## Hf4TaN4 (space group I4/m), dilute V solute
DFT-r2SCAN results
solution enthalpy ΔH_sol of vanadium: 0.20 eV
enthalpy of solution of V at saturation: 0.47 eV
volume change per V solute atom: -2.6 Å³

## Hf₃InN (space group Cmcm), dilute limit of V doping
DFT-r2SCAN results
solution enthalpy ΔH_sol of vanadium: 0.35 eV
enthalpy of solution of V at saturation: 0.35 eV
volume change per V solute atom: -4.3 Å³